Simulation summary

crystal	symmetry	functional	calculated minimum direct band gap [eV]
tetragonal AgHg₂GaS₄	I-42m, No. 121	HSE06	1.183